Compound	Space group	System	Method	Electronic density of states near the Fermi level (within about 0.2 eV) [states/eV per atom]
YScIr	Pnma	(001) surface, 8.6 Å film	DFT-HSE06	0.749